Formula	Space group	Case	Theory	Remark	Result
low-density amorphous InGaZnO4 (5.53 g/cm³)	-	Zn atom (bonded to 5 O; 3.97 Å from the defect) at interstitial H (charge -1; as a hydroxyl; nearest metals Ga at 2.3 Å, Ga at 2.4 Å, Ga at 3.0 Å, Ga at 3.0 Å and Ga at 3.1 Å)	r2SCAN	not checked against measurements; a learned potential made the glass; metals trap two of the electrons, and in HSE06 such forms are almost never as stable as charge +1; includes a lasting rearrangement of the glass; without the cell's charged background, about 0.2 eV higher per unit of positive charge; with the core hole its sign may differ	Zn 1s XPS binding energy shift (initial-state approximation) referenced to the mean of all Zn sites in the defect-free film -0.45 eV; Zn 1s BE shift (initial state only, same atom, defective minus pristine) 0.22 eV
C	Fd-3m	Cu on C's site, net spin 2 μB at charge -1 and 1 μB at charge -2	DD-r2SCAN	such values missed their lab check	luminescence band width at 0 K for capture of an electron by the defect with charge -1 0.20 eV; luminescence band width at 0 K for capture of a hole by the defect with charge -2 0.20 eV